{"compound": "cubic intermetallic Co2LiSn", "space_group": "Fm-3m", "method": "LDA", "average DOS within approximately ±0.2 eV of the Fermi level [states/eV per atom]": 0.762, "mean magnitude of the group velocity on the Fermi surface [10⁵ m/s]": 3.102}